Computed values

Si(111)(2×2) + 1.3 H/nm², adsorbed on the bare adatom–rest-atom surface, removal of one surface atom as SiH(g), A = 1.53 nm² per surface cell | rev-vdW-DF2//r²SCAN+rVV10 (remark: not checked against measurements; an upper bound) | removal energy (at the easiest site found, with any ligands taken from the surface) 6.00 eV